Simulation summary

free-standing (001) slab of monoclinic (P21/c) Hf<sub>0.5</sub>Zr<sub>0.5</sub>O<sub>2</sub> with 6 cation layers, 1 NH<sub>3</sub> adsorbed on each side of the slab per 27 Å² cell, alternating Hf and Zr cation planes by one-shot HSE06 on r2SCAN+rVV10 orbitals and geometries (remark: not checked against measurements; sensitive to the arrangement of H; the k-mesh can miss a band edge) => ionisation energy on the higher-vacuum-level side 6.73 eV, IP (surface with the lower vacuum level) 6.57 eV, χ (face with higher E<sub>vac</sub>) 1.75 eV, electron affinity of the surface with the lower vacuum level 1.60 eV, computed band-gap energy (counting any surface states) 4.97 eV
isolated slab with 5 metal-atom layers built from bulk P42/nmc ZrO<sub>2</sub> in the (101) orientation, both surfaces with 1 × (2 Cl in place of one O) per 45 Å² cell each, indexed to a 3.6 Å × 3.6 Å × 5.2 Å cell by one-shot HSE06 on r2SCAN+rVV10 orbitals and geometries (remark: this method missed its lab check; the k-mesh can miss a band edge) => bulk-referenced ionization potential (average of the two surfaces) 9.41 eV